compound & space group & system & method & remark & surface energy [J/m2] \\
\hline
(100)-oriented CrCo₅ surface & C2/m & 3.7 Å thick layer & PBEsol+SOC & doubtful & 3.1 \\